{"compound": "As2MnS4", "space_group": "C2/m", "system": "temp. 300 K", "method": "r2SCAN+rVV10", "lattice thermal conductivity (a) [W/(m K)]": 1.8, "lattice thermal conductivity (b) [W/(m K)]": 4.0, "lattice thermal conductivity (c) [W/(m K)]": 0.91}
{"compound": "vanadium(IV) oxide", "space_group": "P-1", "system": "temp. 600 K", "method": "r2SCAN+U", "lattice thermal conductivity [W/(m K)]": 2.6, "isotopically pure lattice thermal conductivity [W/(m K)]": 2.6, "lattice thermal conductivity in 100 nm grains [W/(m K)]": 2.4, "lattice thermal diffusivity [mm²/s]": 0.76, "isochoric heat capacity [MJ/(m³ K)]": 3.39, "heat capacity weighted anharmonic linewidth percent of frequency": 7.0}
{"compound": "α-elemental iron", "system": "temp. 600 K", "method": "r²SCAN", "remark": "metallic, and in good metals electrons carry most of the heat; by PBEsol, their part is 120 W/(m K) at 300 K; the lattice part leaves out scattering by electrons, so may be too high", "lattice thermal conductivity [W/(m K)]": 47, "isotopically pure lattice thermal conductivity [W/(m K)]": 48, "lattice thermal conductivity in 100 nm grains [W/(m K)]": 37, "lattice thermal diffusivity [mm²/s]": 14, "isochoric heat capacity [MJ/(m³ K)]": 3.44, "heat capacity weighted anharmonic linewidth percent of frequency": 0.64}
{"compound": "AsBaF", "space_group": "Cmcm", "system": "temp. 300 K", "method": "r2SCAN+rVV10", "remark": "metallic, and in good metals electrons carry most of the heat; the lattice part leaves out scattering by electrons, so may be too high", "lattice thermal conductivity [W/(m K)]": 3.4, "isotopically pure lattice thermal conductivity [W/(m K)]": 3.4, "lattice thermal conductivity in 100 nm grains [W/(m K)]": 2.6, "lattice thermal diffusivity [mm²/s]": 2.0, "isochoric heat capacity [MJ/(m³ K)]": 1.67, "heat capacity weighted anharmonic linewidth percent of frequency": 2.4}
{"compound": "Cd2SnGeP4", "space_group": "I-4", "system": "at 600 K", "method": "r²SCAN", "lattice thermal conductivity [W/(m K)]": 5.8, "isotopically pure lattice thermal conductivity [W/(m K)]": 5.9, "lattice thermal conductivity in 100 nm grains [W/(m K)]": 2.7, "lattice thermal diffusivity [mm²/s]": 3.4, "isochoric heat capacity [MJ/(m³ K)]": 1.68, "heat capacity weighted anharmonic linewidth percent of frequency": 1.4}
{"compound": "GaMnNbO6", "space_group": "P4_2nm", "system": "temp. 300 K", "method": "r2SCAN+U", "lattice thermal conductivity (a) [W/(m K)]": 8.7, "lattice thermal conductivity (b) [W/(m K)]": 8.7, "lattice thermal conductivity (c) [W/(m K)]": 9.0}
{"compound": "chalcopyrite copper aluminium disulphide", "system": "temp. 300 K", "method": "r²SCAN", "lattice thermal conductivity (a) [W/(m K)]": 7.1, "lattice thermal conductivity (b) [W/(m K)]": 7.1, "lattice thermal conductivity (c) [W/(m K)]": 6.8}
{"compound": "monoclinic strontium chromate(VI)", "system": "temp. 300 K", "method": "r²SCAN", "lattice thermal conductivity (a) [W/(m K)]": 1.6, "lattice thermal conductivity (b) [W/(m K)]": 1.4, "lattice thermal conductivity (c) [W/(m K)]": 1.5}